First-principles data

When the yttrium ruthenium boride YRu4B4 (No. 142) is calculated with DFT (r2SCAN), the ε1 at 633 nm is 5.9 and the imaginary part of the dielectric function at 633 nm is 29.
When Ba3Ag2Zn (P4/mmm) is calculated with DFT (r2SCAN), the zz component of the Ag electric-field-gradient tensor in its principal axis system is -1.39 ×10²¹ V/m², the quadrupole asymmetry parameter for silver is 0.00, the zz component of the Zn electric-field-gradient tensor in its principal axis system is 0.89 ×10²¹ V/m², the quadrupole asymmetry parameter for zinc is 0.00, the unsigned quadrupole coupling constant (QCC) of Zn is 2.63 MHz and the highest Zn NQR frequency is 0.790 MHz.
When intermetallic Ag4AuZn (No. 38) is calculated with DFT (r2SCAN), the (ρλ)_max (worst transport axis) is 11.9 ×10⁻¹⁶ Ω m².
When the manganese cobalt boride Mn2CoB2 (No. 65) is calculated with DFT (r2SCAN), the volume per atom is 9 Å³ per atom.
When intermetallic TaMn4Ir (No. 216) is calculated with DFT (r2SCAN), the ε″ (interband, 0.5 eV) is 61, the ε″ (interband, 0.75 eV) is 35, the ε″ (interband, 1 eV) is 39, the ε″ (interband, 1.25 eV) is 44, the ε″ (interband, 1.5 eV) is 41 and the ε″ (interband, 2 eV) is 36.
When intermetallic Sc2Al3 (No. 43) is calculated with DFT (r2SCAN), the average partial charge on scandium by Bader partitioning is 1.39 e and the average partial charge on aluminum by Bader partitioning is -0.92 e.
We ran DFT (r2SCAN) on intermetallic La12YAl3 (No. 123) and found that its volume per atom is 32 Å³ per atom.
We ran DFT (r2SCAN) on intermetallic BaCaMgSn2 (No. 119) and found that its abs. cross section per particle volume (small sphere in water, 400–700 nm) is 13 μm²/μm³ and its abs. cross section per particle volume (small sphere in water, 700–1350 nm) is 4.3 μm²/μm³.
When the manganese zirconium tin oxide MnZrSnO6 (No. 102) is calculated with r2SCAN+U shifted to the HSE06 gap, the refractive index for 589 nm light polarised normal to the c axis is 2.30 and the refractive index for 589 nm light polarised parallel to the c-axis is 2.42.
We ran DFT (r2SCAN) on Pd3Ag4 (Immm) (remark: metallic, and in good metals electrons carry most of the heat) and found that its bulk modulus divided by modulus of rigidity is 3.20, its compressional wave velocity is 4.17 km/s, its transverse elastic wave velocity vt is 1.96 km/s, its average speed of sound is 2.20 km/s, its TD is 260 K and its amorphous limit of the lattice thermal conductivity is 0.70 W/m-K.
When the sodium scandium titanium sulfide Na3Sc2TiS6 (No. 12) is calculated with r2SCAN shifted to the HSE06 gap, the long-wavelength index of refraction is 2.33, the optical dielectric constant is 5.43, the index of refraction n for 589 nm light is 2.53, the Δn(λ → ∞) is 0.208, the double refraction for 589 nm light is 0.307 and the direct absorption onset at α = 1 μm⁻¹ is 2.11 eV.
When the calcium aluminum germanide CaAlGe (No. 194) is calculated with DFT (r2SCAN), the ħω_p (intraband, unscreened) is 2.39 eV, the lowest of the three principal unscreened plasma energies is 2.04 eV, the lowest plasmon excitation energy is 13.98 eV, the onset of interband transitions is 0.49 eV, the solar-weighted absorptance of an optically thick sample is 53 % and the light transmittance τv of a 10 nm layer is 26 %.
When intermetallic HfRhPdCu (No. 47) is calculated with DFT (r2SCAN), the plasma frequency is 2.73 eV, the √⟨v_F²⟩ is 5.05 ×10⁵ m/s, the ρ0λ product is 40.7 ×10⁻¹⁶ Ω m², the ωp,min is 2.56 eV, the maximum plasma frequency is 2.91 eV and the resistivity × MFP along the best axis is 38.8 ×10⁻¹⁶ Ω m².
When ScBi2 (I4/mmm) is calculated with r2SCAN+rVV10, the plasma frequency is 4.36 eV, the √⟨v_F²⟩ is 7.22 ×10⁵ m/s, the ρ0λ product is 20.6 ×10⁻¹⁶ Ω m², the ωp,min is 3.67 eV, the maximum plasma frequency is 4.67 eV and the resistivity × MFP along the best axis is 18.6 ×10⁻¹⁶ Ω m².
When the calcium scandium protactinium sulfide CaSc2PaS6 (No. 146) is calculated with DFT (r2SCAN), the average partial charge on calcium by Bader partitioning is 1.55 e, the average partial charge on scandium by Bader partitioning is 1.89 e, the average partial charge on protactinium by Bader partitioning is 2.28 e and the average partial charge on sulfur by Bader partitioning is -1.27 e.
We ran DFT (r2SCAN) on intermetallic La2Cu4AlSn3 (No. 115) and found that its ħω_p (intraband, unscreened) is 4.53 eV, its lowest of the three principal unscreened plasma energies is 3.70 eV, its lowest plasmon excitation energy is 13.34 eV, its solar-weighted absorptance of an optically thick sample is 44 %, its light transmittance τv of a 10 nm layer is 26 % and its bandwidth of hyperbolic dispersion is 0.00 eV.